Computed values

Si3GeSn2 (space group Imm2, no. 44), ε_biax = +2% in the (001) plane, all other strains zero by RPBE (remark: doubtful) -> N(E) within ~0.2 eV of EF 0.052 states/eV per atom
HfNb4N5 (space group I4/mmm, no. 139), pressure: 3 GPa by r²SCAN -> N(E) within ~0.2 eV of EF 0.346 states/eV per atom
HfZrS4 (space group P-3m1), -1.6% uniaxial strain along [1-100] by GW (G₀W₀@PBE) -> calculated band gap 1.46 eV
TaNb3N4 (space group Pmm2, no. 25) by GGA-PBEsol -> unit-cell parameter a 2.933 Å, cell length b 5.723 Å, c-axis lattice parameter 5.077 Å, theoretical density 10.05 g cm⁻³, average nearest-neighbor distance 2.211 Å, minimum first-shell coordination distance d_min of Ta 2.206 Å
MnP-type FeAs by rSCAN -> N(E) within ~0.4 eV of EF 0.217 states/eV per atom, max. atomic spin moment ms 1.662 μ_B [measured: ordered moment = 0.5 μB (MnP type, for Fe, double-helical spin order)]
willemite-II Si3N4, +3% (001) biaxial strain by PET-OMAD-S+D3(BJ) (machine-learned potential) -> strain energy 18.42 meV per atom, mean in-plane stress σ∥ (positive = tensile) 10.18 GPa
HfZrO4 (space group P21/m, no. 11), +0.5% [100] uniaxial strain by PET-OMat-S (machine-learned potential) -> volume per atom 11.4 Å^3/atom
Fe12Pt3Pd (space group I4/mmm) by GGA-PBEsol -> total magnetic moment per atom 2.01 μ_B/atom
rhombohedral MoS2, -0.5% (0001) biaxial strain by GGA-PBEsol -> calculated band gap 0.76 eV
Ag2CdSn (space group P3m1, no. 156) by GGA-PBEsol -> N(E) within ~0.2 eV of EF 0.352 states/eV per atom, ⟨vF⟩ 8.851 10⁵ m/s
SnHf3O8 (space group C2/m, no. 12) by GGA-PBE -> direction-averaged hole mass mh (harmonic mean) 1.917 mₑ
NbW3CrN5 (space group P3m1, no. 156), -1.5% (0001) biaxial strain by GGA-PBE -> unit-cell parameter a 2.829 Å, c-axis lattice parameter 14.26 Å, theoretical density 12.87 g cm⁻³, average nearest-neighbor distance 2.147 Å, minimum first-shell coordination distance d_min of W 2.146 Å, longest W bond length in the first coordination shell 2.223 Å
Fe2CoPd2 (space group I4mm, no. 107) by PET-OMat-S (machine-learned potential) -> heat of formation -0.01 eV atom⁻¹
Li2PbSnTe4 (space group I-4, no. 82) by GGA-PBEsol (remark: doubtful: the gap is so narrow that the bands may be inverted) -> direction-averaged hole mass mh (harmonic mean) 0.671 mₑ
AgInSn (space group Imm2, no. 44) by GGA-PBEsol -> N(E) within ~0.2 eV of EF 0.394 states/eV per atom, ⟨vF⟩ 10.98 10⁵ m/s, direction-averaged Drude plasma frequency 8.508 eV, product of resistivity and electron mean free path, averaged over directions 9.036 10⁻¹⁶ Ω m²
MgCd3Zn4O8 (space group P3m1, no. 156), +1% axial strain along [0001] at fixed cross-section by GGA-PBE -> strain energy 0.706 meV per atom, uniaxial stress σ (positive in tension) 1.870 GPa